Simulation summary

Calculations on the point defect V_Mn (q = 0) in pyrochlore Mn2Sc2O7 (Mn-rich) with r2SCAN+U yield a defect formation enthalpy ΔH_f of 9.85 eV.

With r2SCAN with HSE06 band edges, we obtain for the point defect V_Ag in Ag4P2S7 [C2/c] (site 8f at 0.04 0.22 0.05) a number of unpaired spins in charge state 0 of 1 and a number of unpaired spins in charge state -1 of 0.00.

With DD-RSH-CAM, we obtain for the point defect Fe_i in diamond (carbon) an E(2+/+) - E_VBM of 0.31 eV, an E_CBM - E(2+/+) of 5.27 eV, an E(+/0) - E_VBM of 1.56 eV, an E_CBM - E(+/0) of 4.02 eV, an E(0/-) - E_VBM of 4.16 eV and an E_CBM - E(0/-) of 1.42 eV.

With r2SCAN+rVV10, we obtain for LaAgSb2(102) [P4/nmm] (top layer LaAgSb, then Sb) a WF of 3.87 eV.

Calculations on lanthanum diphosphide(021) [Cc] (top layer P, then P and La and, on the other side, top layer La, then P and LaP2) with r²SCAN yield a surface energy γ̄ (mean of top and bottom surfaces) of 0.91 J m-2 and a half the trace of the mean surface stress tensor (tensile positive) of 0.4 N/m.

Calculations on Cs2NaC6N9(10-10) [P6_3/m] (top layer N, then Cs2C2N2, from the bulk band edges) with HSE yield a valence band maximum below the vacuum level of 6.30 eV.

With PBE0, we obtain for the (H_i–V_O) defect complex in monoclinic hafnium dioxide [P2_1/c] (remark: the atom fills the vacancy) an E(3+/+) - E_VBM of 2.64 eV and an E(+/-) - E_VBM of 5.51 eV.

With r2SCAN with HSE06 band edges, we obtain for N on C's site in LiCa2C3H [P4/mbm] (site 4g at 0.36 0.86 0) (remark: further charges may be stable) an E(+/-) - E_VBM of 1.72 eV and an E_CBM - E(+/-) of 0.27 eV.

With r²SCAN, we obtain for Pu2C3-type diyttrium tricarbide(100) (top layer 4 C, then Y2C) a WF of 3.66 eV.

With HSE, we obtain for the (Ge_Al–C_Al) defect complex in α-aluminium oxide [R-3c] (remark: C_Al–Ge_Al(-6) has rearranged away from the named sites; some electrons of C_Al–Ge_Al(-6) may be the host's own; C_Al–Ge_Al(-6) may not be converged) a total magnetic moment in charge state -6 of 0 μ_B.

With r²SCAN, we obtain for Ag2MnCr2Se6(001) [C2/m] (top layer a half-occupied layer of Ag, then 3 Se) a local magnetic moment of the topmost Mn atoms of 3.38 μ_B and a local magnetic moment of the topmost Cr atoms of 2.92 μ_B.

Calculations on the point defect Si_i in orthorhombic dibarium silicate with r2SCAN with HSE06 band edges (remark: further charges may be stable) yield an E(-/2-) - E_VBM of 4.79 eV and an E_CBM - E(-/2-) of 1.63 eV.